Calculated properties

RbBS₃ in No. 14, (001) slab, film thickness 8.4 Å | hybrid DFT (HSE06) | calculated bandgap: 3.5 eV
Fe3C-type Pt₃Si, (100) slab, film thickness 11.0 Å | HSEsol | calculated bandgap: 0.0 eV
Fe₃RhCo₂ in No. 123, (110) slab, film thickness 8.1 Å | hybrid DFT (HSE06) | calculated bandgap: 0.0 eV
Ti2Al in P-62m, (10-10) surface, 17.3 Å film | DFT (LDA) | calculated bandgap: 0.0 eV
Ta₅Mo₄ in No. 139 | mBEEF | calculated bandgap: 0.0 eV
B-tantala in No. 15, (001) slab, film thickness 10.7 Å | hybrid DFT (HSE06) | calculated bandgap: 4.0 eV [lab value: bulk Ta2O5 (phase not stated): band gap = 3.9 eV]
HfGeO₄ (hafnium germanate) in No. 141 | hybrid DFT (HSE06) | calculated bandgap: 6.3 eV
NbNiAl2 in I-4m2 | DFT-PBEsol | calculated bandgap: 0.0 eV